DFT results

[HSE06] germanium diselenide, two-dimensional (2D) nanosheet, +0.8% in-plane biaxial strain: CBM depth below vacuum = 5.59 eV
[RPBE] GeSb2SeTe3, sheet, -2.4% biaxial strain in its plane (remark: doubtful): CBM depth below vacuum = 4.12 eV
[PBEsol] Re2MoS5Se, two-dimensional (2D) nanosheet (remark: doubtful): CBM depth below vacuum = 4.47 eV
[rSCAN] HfSSe, two-dimensional (2D) nanosheet, +2.4% in-plane biaxial strain (remark: doubtful): CBM depth below vacuum = 4.95 eV